{"formula": "Al3Cu6SrBa2", "sg": "C2/m, No. 12", "xc": "PBEsol", "compression modulus [GPa]": 56}